ωB97M-V/SMD//B3LYP-D4 predicts that INT2 for Ge–Si bond cleavage in Ge(SiH3)(OH)2-SiH3 (SiGe cluster model) by aqueous OH⁻ (1 further explicit water, etchant at 1 mol/L, associative path; at this point: with the bond broken and a new group on the center) has an intrinsic atomic orbital partial charge on the central germanium atom of 1.32 e and an IAO charge q(Si) of the leaving atom of -0.28 e.

ωB97M-V/SMD//B3LYP-D4 predicts that the third transition state in the aqueous cleavage of the Ge-Ge bond of GeH(OH)2-GeH3 (a cluster model of germanium) by NH2O⁻ (3 further explicit waters, etchant at 1 mol/L, associative path; at this point: H transfer) has an intrinsic atomic orbital partial charge on the central germanium atom of 1.44 e and an IAO charge q(Ge) of the leaving atom of -0.07 e.

ωB97M-V/SMD//B3LYP-D4 predicts that the second transition state in the aqueous cleavage of the Ge-Si bond of Ge(SiH3)2(OH)-SiH3 (a cluster model of SiGe) by HF2⁻ with NH4⁺ (3 further explicit waters, etchant at 1 mol/L, its parts already together, direct path with no adduct; at this point: 2 H transfers) has an intrinsic atomic orbital partial charge on the central germanium atom of 0.86 e and an IAO charge q(Si) of the leaving atom of -0.06 e.

ωB97M-V/SMD//B3LYP-D4 predicts that the second intermediate in the aqueous cleavage of the Ge-Ge bond of Ge(OH)3-GeH3 (a cluster model of germanium) by HF2⁻ with NH4⁺ (3 further explicit waters, etchant at 1 mol/L, its parts already together, associative path; at this point: with the bond broken and a new group on the center) has an intrinsic atomic orbital partial charge on the central germanium atom of 1.84 e, an IAO charge q(Ge) of the leaving atom of -0.37 e and a WBI of the newly formed Ge–F bond of 0.63.

ωB97M-V/SMD//B3LYP-D4 gives the third transition state in the aqueous cleavage of the Ge-Ge bond of Ge(GeH3)(OH)2-GeH3 (a cluster model of germanium) by F⁻ (1 further explicit water, etchant at 1 mol/L, associative path; at this point: H transfer) an intrinsic atomic orbital partial charge on the central germanium atom of 1.36 e and an IAO charge q(Ge) of the leaving atom of -0.08 e.